{"formula": "HfTeSe", "sg": "P21/m", "xc": "r²SCAN+rVV10", "L* value": 74, "a* (CIELAB colour)": -5, "yellowness (b*)": 21, "chroma C*": 21}
{"formula": "AlMgBaGe₂", "sg": "I4̄m2", "xc": "r2SCAN", "L* value": 75, "a* (CIELAB colour)": -1, "yellowness (b*)": -5, "chroma C*": 5}
{"formula": "Zn₂AgLa₂", "sg": "C2/m", "xc": "r2SCAN", "L* value": 83, "a* (CIELAB colour)": -1, "yellowness (b*)": 7, "chroma C*": 7}
{"formula": "CuAuSn2Se4", "sg": "Fmm2", "xc": "r²SCAN+rVV10", "L* value": 68, "a* (CIELAB colour)": -4, "yellowness (b*)": 2, "chroma C*": 5}
{"formula": "L12 Pd₃Fe", "xc": "r2SCAN", "L* value": 86, "a* (CIELAB colour)": 0.00, "yellowness (b*)": 2, "chroma C*": 2}
{"formula": "Ga₄Y₃Si₂", "sg": "C2/m", "xc": "r2SCAN", "L* value": 81, "a* (CIELAB colour)": -1, "yellowness (b*)": 8, "chroma C*": 8}
{"formula": "TiVPt2", "sg": "P4/mmm", "xc": "r2SCAN", "L* value": 82, "a* (CIELAB colour)": 1, "yellowness (b*)": 5, "chroma C*": 5}
{"formula": "Hf₂GeSb₃", "sg": "P4̄m2", "xc": "r2SCAN", "L* value": 78, "a* (CIELAB colour)": -2, "yellowness (b*)": 1, "chroma C*": 3}
{"formula": "In₂RhY", "sg": "Cmcm", "xc": "r2SCAN", "L* value": 74, "a* (CIELAB colour)": 4, "yellowness (b*)": -3, "chroma C*": 5}
{"formula": "Ga₂InLa₂", "sg": "P4/mbm", "xc": "r2SCAN", "L* value": 81, "a* (CIELAB colour)": 1, "yellowness (b*)": 1, "chroma C*": 2}
{"formula": "GaPtTa", "sg": "P6₃/mmc", "xc": "r2SCAN", "L* value": 77, "a* (CIELAB colour)": 2, "yellowness (b*)": 2, "chroma C*": 3}
{"formula": "PbAm2O2", "sg": "I4/mmm", "xc": "r2SCAN", "L* value": 74, "a* (CIELAB colour)": 0.00, "yellowness (b*)": 33, "chroma C*": 33}
{"formula": "In₅Te", "sg": "Cmmm", "xc": "r2SCAN", "L* value": 91, "a* (CIELAB colour)": -1, "yellowness (b*)": 1, "chroma C*": 1}
{"formula": "Zn₄Na₃F₁₂", "sg": "Im3̄", "xc": "r2SCAN", "L* value": 12, "a* (CIELAB colour)": -2, "yellowness (b*)": 11, "chroma C*": 12}
{"formula": "PdRhHf₂", "sg": "C2/m", "xc": "r2SCAN", "L* value": 77, "a* (CIELAB colour)": -2, "yellowness (b*)": 5, "chroma C*": 5}
{"formula": "La3Au2", "sg": "P4/mbm", "xc": "r2SCAN", "L* value": 85, "a* (CIELAB colour)": -2, "yellowness (b*)": 5, "chroma C*": 5}
{"formula": "Zn₃Ag₆Mg₂", "sg": "C2/m", "xc": "r2SCAN", "L* value": 87, "a* (CIELAB colour)": 5, "yellowness (b*)": 0.00, "chroma C*": 5}
{"formula": "Bi₂IrZr₄", "sg": "I4/mcm", "xc": "r2SCAN", "L* value": 75, "a* (CIELAB colour)": 0.00, "yellowness (b*)": 7, "chroma C*": 7}
{"formula": "WMn₂Si", "sg": "Fm3̄m", "xc": "r2SCAN", "L* value": 83, "a* (CIELAB colour)": -2, "yellowness (b*)": -2, "chroma C*": 3}
{"formula": "Zn₄Hf₃Sc", "sg": "Pmmm", "xc": "r2SCAN", "L* value": 79, "a* (CIELAB colour)": -1, "yellowness (b*)": 2, "chroma C*": 2}
{"formula": "BiNi₄Sb₁₂", "sg": "Im3̄", "xc": "r2SCAN", "L* value": 83, "a* (CIELAB colour)": 0.00, "yellowness (b*)": -1, "chroma C*": 1}
{"formula": "HfPdCuZn", "sg": "F-43m", "xc": "r2SCAN", "L* value": 69, "a* (CIELAB colour)": 20, "yellowness (b*)": 7, "chroma C*": 21}
{"formula": "Ga₃Rh", "sg": "P4₂/mnm", "xc": "r2SCAN", "L* value": 77, "a* (CIELAB colour)": -3, "yellowness (b*)": -1, "chroma C*": 3}
{"formula": "BaSr2Pt7B2", "sg": "R-3m", "xc": "r2SCAN", "L* value": 78, "a* (CIELAB colour)": 2, "yellowness (b*)": 4, "chroma C*": 5}
{"formula": "ordered Hf₀.₂₅Ti₀.₇₅Si", "sg": "Pm", "xc": "r2SCAN", "L* value": 75, "a* (CIELAB colour)": 1, "yellowness (b*)": 4, "chroma C*": 4}
{"formula": "La₄AsTe₂S", "sg": "P2/m", "xc": "r²SCAN+rVV10", "L* value": 50, "a* (CIELAB colour)": -7, "yellowness (b*)": -10, "chroma C*": 12}
{"formula": "Mg2PtZn", "sg": "Cmcm", "xc": "r2SCAN", "L* value": 86, "a* (CIELAB colour)": -3, "yellowness (b*)": 4, "chroma C*": 5}
{"formula": "Mn₃Hf₂Ge", "sg": "R3̄m", "xc": "r2SCAN", "L* value": 77, "a* (CIELAB colour)": 2, "yellowness (b*)": 4, "chroma C*": 4}
{"formula": "TbRhSb", "sg": "Pnma", "xc": "r2SCAN", "L* value": 70, "a* (CIELAB colour)": 1, "yellowness (b*)": 0.00, "chroma C*": 1}
{"formula": "PtCaAs₂", "sg": "P2/m", "xc": "r2SCAN", "L* value": 70, "a* (CIELAB colour)": 0.00, "yellowness (b*)": -1, "chroma C*": 1}
{"formula": "Ca2Ni3CuSi4", "sg": "P-4m2", "xc": "r2SCAN", "L* value": 79, "a* (CIELAB colour)": 2, "yellowness (b*)": 10, "chroma C*": 10}
{"formula": "Al₂IrSr", "sg": "Cmcm", "xc": "r2SCAN", "L* value": 75, "a* (CIELAB colour)": 5, "yellowness (b*)": 8, "chroma C*": 9}